crystal	space group	functional	result
Sr2TbCu2GaO7	Ima2	r2SCAN	hole effective mass along [010] 0.32 mₑ; hole eff. mass (c direction) 0.49 mₑ
C$_{15}$H$_{14}$Br$_{2}$N$_{2}$O$_{3}$	P$\bar{1}$, no. 2	r²SCAN+rVV10	m$_{h}$ at 11° to [100] 3.4 mₑ; hole effective mass along a direction 10° from [1$\bar{1}$1] 4.8 mₑ; hole effective mass along a direction 21° from [011] 24 mₑ
LiVF$_{6}$	C2/m, no. 12	r2SCAN	hole effective mass along [010] 2.8 mₑ; hole eff. mass (c direction) 3.2 mₑ
AgAuCr$_{2}$Se$_{4}$	P$\bar{6}$m2, no. 187	r2SCAN	basal-plane hole effective mass 0.70 mₑ; hole eff. mass (c direction) 0.83 mₑ
Ni3Mn2Nb(PO4)6	P1	r²SCAN+U	hole effective mass along a direction 7° from [01$\bar{1}$] 2.7 mₑ; m$_{h}$ at 8° to [100] 3.6 mₑ; hole effective mass at 27° from the normal to the ab plane 6.0 mₑ
Ce$_{2}$O$_{2}$IBr	P4mm, no. 99	r²SCAN+U	basal-plane hole effective mass 9.4 mₑ
C$_{13}$H$_{18}$F$_{3}$NO$_{4}$	P2$_{1}$, no. 4	r²SCAN+rVV10	hole effective mass along [010] 5.2 mₑ
lithium peroxide	Cmce, no. 64	r2SCAN	hole effective mass along [010] 1.2 mₑ; hole eff. mass (c direction) 2.6 mₑ; hole mass along the a-axis 5.2 mₑ